formula & space group & system & theory & remark & result & measured \\
\hline
Cd5HgS4Te2 & P1 & - & HSE06 & - & calculated largest gap near EF 0.801 eV; calculated energy of the lowest unoccupied state relative to the highest occupied state 0.801 eV & - \\
Ge3Si5 & P-4m2, No. 115 & - & r2SCAN & - & calculated largest gap near EF 0.695 eV; calculated energy of the lowest unoccupied state relative to the highest occupied state 0.695 eV & - \\
BaZnCr2O8 & R-3 & - & DD-r²SCANH & - & calculated largest gap near EF 5.435 eV; calculated energy of the lowest unoccupied state relative to the highest occupied state 5.435 eV & - \\
In5Ga2P6As & R3m & - & revPBE0 & - & calculated largest gap near EF 1.740 eV; calculated energy of the lowest unoccupied state relative to the highest occupied state 1.740 eV & - \\
FePSe & P2_1/c, No. 14 & - & HSE06 & - & calculated largest gap near EF 0.951 eV; calculated energy of the lowest unoccupied state relative to the highest occupied state 0.951 eV & - \\
Ti3Si5C8 & Pm, No. 6 & point defect B_Si (site 4 of 5), site fraction 1/10 & B3LYP & - & calculated largest gap near EF 1.667 eV; calculated energy of the lowest unoccupied state relative to the highest occupied state 1.667 eV; total magnetic moment per cell 1 μ_B; highest spin magnetic moment among all atomic sites 0.449 μ_B & - \\
Ga5Al2As7 & Imm2 & neutral As-on-Ga antisite (site 3 of 3), 28-atom cell & HSE06 & - & calculated largest gap near EF 0.746 eV; calculated energy of the lowest unoccupied state relative to the highest occupied state 0.746 eV & - \\
Bi2S3O12 & C2/c & Ge substituting for Bi, 1 in 4 & DD-r²SCANH & doubtful & calculated largest gap near EF 3.884 eV & - \\
HfSnS4 & C2/m, No. 12 & point defect Sb_Sn, site fraction 1/6 & HSE06+D3(BJ) & - & calculated largest gap near EF 0.593 eV; calculated energy of the lowest unoccupied state relative to the highest occupied state 0.000 eV & - \\
Na2Ti6O13 & C2/m, No. 12 & point defect Ti_Na^×, 42 atoms/cell & DD-PBE0 & - & calculated largest gap near EF 2.934 eV; calculated energy of the lowest unoccupied state relative to the highest occupied state 0.759 eV; total magnetic moment per cell 3 μ_B; highest spin magnetic moment among all atomic sites 1.341 μ_B & undoped Na2Ti6O13 (C2/m): band gap = 3.5 eV (powder) \\
antifluorite Rb2O & Fm-3m & neutral O vacancy, 24-atom cell & DD-r²SCANH & - & calculated largest gap near EF 2.042 eV; calculated energy of the lowest unoccupied state relative to the highest occupied state 1.793 eV & - \\
B2NP & R3m, No. 160 & - & HSE06 & - & calculated largest gap near EF 1.111 eV; calculated energy of the lowest unoccupied state relative to the highest occupied state 1.111 eV & - \\